Calculated properties

Calculations on the (110) surface of Cu3Ge2Si3P6 (I-43m) with DFT-r2SCAN yield a specific surface energy of 1.03 J/m².

With DFT-r2SCAN, we obtain for the (010) Nb3GaC surface (Cmcm) a specific surface energy of 2.45 J/m².

With DFT-r2SCAN, we obtain for the (10-10) NaAu2Tl surface (P63/mmc) a specific surface energy of 0.50 J/m².

Calculations on the (11-23) surface of InAl4BiSb4 (R3m) with r²SCAN+rVV10 yield a specific surface energy of 0.68 J/m².

Calculations on the (103) SiTeS surface (I212121) with r²SCAN+rVV10 (remark: may be polar) yield a specific surface energy of 0.63 J/m².

With r²SCAN+rVV10, we obtain for the (100) PbAl2Te4 surface (I422) a specific surface energy of 0.25 J/m².

Calculations on the (121) surface of HoCrO3 (Pnma) with r²SCAN+U yield a specific surface energy of 1.76 J/m².

Calculations on the (001) surface of MgHgSn2P4 (I-4) with r²SCAN+rVV10 (remark: may be polar) yield a specific surface energy of 0.87 J/m².

Calculations on the (001) Zn2BiSb3 surface (P21/c) with DFT-r2SCAN yield a specific surface energy of 0.35 J/m².

With DFT-r2SCAN, we obtain for the (11-24) ordered Ba0.5Ca0.5Ag2 surface (P6/mmm) a specific surface energy of 0.66 J/m².

With r²SCAN+rVV10, we obtain for the (100) Y4BiSe3 surface (Pm-3m) a specific surface energy of 0.57 J/m².

With DFT-r2SCAN, we obtain for the (10-12) V2MoN3 surface (P-6m2) a specific surface energy of 2.67 J/m².

With DFT-r2SCAN, we obtain for the (101) AgCdAuGeTe4 surface (I-4) a specific surface energy of 0.26 J/m².

With r²SCAN+rVV10, we obtain for the (110) Ag2MgTe2 surface (Fdd2) a specific surface energy of 0.36 J/m².

With r²SCAN+rVV10, we obtain for the (21-31) Tl2W3Te7I6 surface (P31m) (remark: perhaps lowered by a distortion) a specific surface energy of 0.18 J/m².

With r²SCAN+rVV10, we obtain for the (01-15) surface of (S6)(As4O6) (R-3m) a specific surface energy of 0.15 J/m².

Calculations on the (112) Ta3Nb3V2Ir8Ge8 surface (P-4) with DFT-r2SCAN (remark: may be polar) yield a specific surface energy of 2.11 J/m².

With DFT-r2SCAN, we obtain for the (101) surface of PbMoO4 (I41/amd) a specific surface energy of 0.27 J/m².

Calculations on the (10-11) Cs2Rb3KTa2O8 surface (R3) with DFT-r2SCAN (remark: perhaps lowered by a distortion) yield a specific surface energy of 0.28 J/m².

With r²SCAN+rVV10, we obtain for the (11-20) surface of PF3 (P63mc) a specific surface energy of 0.08 J/m².

With DFT-r2SCAN, we obtain for the (210) CuGe2 surface (Fm-3m) a specific surface energy of 0.61 J/m².

Calculations on the (331) NiSn2 surface (Fm-3m) (no spin) with DFT-r2SCAN yield a specific surface energy of 0.74 J/m².

Calculations on the (11-20) PbTi2SnO6 surface (R3m) with DFT-r2SCAN yield a specific surface energy of 0.71 J/m².

Calculations on the (10-1) surface of Ga3BN4 (Cm) with DFT-r2SCAN yield a specific surface energy of 1.63 J/m².

Calculations on the (110) K3InP2 surface (Ibam) with DFT-r2SCAN yield a specific surface energy of 0.35 J/m².

Calculations on the (110) surface of KBaYMoO6 (F-43m) with DFT-r2SCAN yield a specific surface energy of 1.16 J/m².

With DFT-r2SCAN, we obtain for the (011) HgTa3O7F3 surface (Amm2) a specific surface energy of 0.44 J/m².

With DFT-r2SCAN, we obtain for the (101) surface of Cu2HgSiTe2S2 (C2) a specific surface energy of 0.34 J/m².

Calculations on the (010) Ba2ThTe4 surface (Pbam) with r²SCAN+rVV10 yield a specific surface energy of 0.52 J/m².

Calculations on the (001) surface of Ba4Bi2S (Pbam) with r²SCAN+rVV10 yield a specific surface energy of 0.54 J/m².

Calculations on the (-121) surface of NF3 (P-1) with r²SCAN+rVV10 yield a specific surface energy of 0.10 J/m².

Calculations on the (10-14) surface of Ta3C2P (R3m) with DFT-r2SCAN yield a specific surface energy of 1.89 J/m².